DFT results

1. Co2Cu7 (P-31m): MACE-MPA-0 (machine-learned potential) c44 47.84 GPa, Poisson's ratio from the Hill-averaged bulk and shear moduli 0.319, isotropic aggregate V_P 4.931 km s⁻¹, polycrystalline transverse sound velocity 2.541 km s⁻¹, Debye temperature derived from elastic moduli 372.9 K
2. CdGaSbSe (R3m, no. 160): vdW-DF2 c44 15.57 GPa, Poisson's ratio from the Hill-averaged bulk and shear moduli 0.279, isotropic aggregate V_P 3.482 km s⁻¹, polycrystalline transverse sound velocity 1.928 km s⁻¹, Debye temperature derived from elastic moduli 200.1 K
3. Ba3OS2 (P-3m1), P3m1 order with 17% unlike pairs: SevenNet-l3i5 (machine-learned potential) c44 29.05 GPa, frequency of the highest optical mode at Γ in the computed cell 282.3 cm⁻¹, E − E(P-3m1 order, 33% unlike pairs) -0.846 meV per atom, Poisson's ratio from the Hill-averaged bulk and shear moduli 0.297, isotropic aggregate V_P 3.989 km s⁻¹, polycrystalline transverse sound velocity 2.143 km s⁻¹
4. Cd2ZnSb2 (P3m1, no. 156), same cell size and shape as Mg2ZnSb2: PET-MAD-S 1.6 (machine-learned potential) c44 11.60 GPa, Poisson's ratio from the Hill-averaged bulk and shear moduli 0.389, isotropic aggregate V_P 3.329 km s⁻¹, polycrystalline transverse sound velocity 1.421 km s⁻¹, Debye temperature derived from elastic moduli 164.2 K
5. ZnHfN2 (P3m1, no. 156): PET-OMAD-S+D3(BJ) (machine-learned potential) c44 41.05 GPa, Poisson's ratio from the Hill-averaged bulk and shear moduli 0.328, isotropic aggregate V_P 5.687 km s⁻¹, polycrystalline transverse sound velocity 2.880 km s⁻¹, Debye temperature derived from elastic moduli 424.5 K
6. Sc2FeAl4Sn2 (I4/mmm, no. 139): SevenNet-l3i5 (machine-learned potential) c44 3.45 GPa, Poisson's ratio from the Hill-averaged bulk and shear moduli 0.392, isotropic aggregate V_P 4.942 km s⁻¹, polycrystalline transverse sound velocity 2.082 km s⁻¹, Debye temperature derived from elastic moduli 261.9 K
7. Al3NP2 (P3m1): PBEsol c44 41.88 GPa, Poisson's ratio from the Hill-averaged bulk and shear moduli 0.300, Vickers hardness H_V from an empirical formula 7.115 GPa, isotropic aggregate V_P 8.002 km s⁻¹, polycrystalline transverse sound velocity 4.274 km s⁻¹, Debye temperature derived from elastic moduli 554.6 K
8. La2AgGa (Fm-3m, no. 225), same cell size and shape as La2AgSi: HSE06 c44 32.26 GPa, Poisson's ratio from the Hill-averaged bulk and shear moduli 0.333, isotropic aggregate V_P 3.636 km s⁻¹, polycrystalline transverse sound velocity 1.818 km s⁻¹, Debye temperature derived from elastic moduli 203.3 K
9. CoAg4Cu3 (P3m1, no. 156): EAM (force field) c44 30.94 GPa, Poisson's ratio from the Hill-averaged bulk and shear moduli 0.364, isotropic aggregate V_P 4.168 km s⁻¹, polycrystalline transverse sound velocity 1.925 km s⁻¹, Debye temperature derived from elastic moduli 263.3 K
10. KLuO2 (P6_3/mmc, no. 194): MACE-MPA-0 (machine-learned potential) c44 31.56 GPa, Poisson's ratio from the Hill-averaged bulk and shear moduli 0.253, isotropic aggregate V_P 4.844 km s⁻¹, polycrystalline transverse sound velocity 2.784 km s⁻¹, Debye temperature derived from elastic moduli 369.1 K
11. BiSb5Te9 (P3m1): rVV10 c44 26.71 GPa, Poisson's ratio from the Hill-averaged bulk and shear moduli 0.255
12. BaCrPO6 (P312), on the lattice of BaMoPO6: r²SCAN c44 35.88 GPa, max. atomic spin moment m_s 1.310 Bohr magnetons, Poisson's ratio from the Hill-averaged bulk and shear moduli 0.272, isotropic aggregate V_P 5.969 km s⁻¹, polycrystalline transverse sound velocity 3.343 km s⁻¹, Debye temperature derived from elastic moduli 463.2 K